We ran r2SCAN+D3(BJ) on a sheet of InGaTe$_{2}$ (space group P$\bar{3}$m1) (3-layer slab) (remark: doubtful) and found that its E$_{vac}$ − E$_{VBM}$ is 5.12 eV.